Calculated properties

Task: estimate the transition-state theory on r2SCAN+rVV10 result for the reaction Mg-O + H2O → Mg-OH + H-O of one molecule with one Mg-O bond in CaMgSi₂O₆ in the amorphous state (at one 1.91 Å bond picked as typical, with the attacked Mg bonded to 4 O, and the leaving O to 1 Si, 1 Mg and 1 Ca at angles of 98° and 142° to the bond) (remark: not checked against measurements; a learned potential made the glass; other bonds change too; includes the molecule's move from another atom, where it may react more easily; the attacked bond doesn't fully break; no tunnelling or back reaction).
Answer: pre-exponential factor including the ZPE term at 25 °C (log10 of the value in s⁻¹) 13.3, pre-exponential factor including the ZPE term at 400 °C (log10 of the value in s⁻¹) 13.4 and pre-exponential factor including the ZPE term at 900 °C (log10 of the value in s⁻¹) 13.6